## tetragonal UCl₄F(110) surface in I4/m, tetragonal
r²SCAN+rVV10 results
specific surface energy: 0.10 J/m²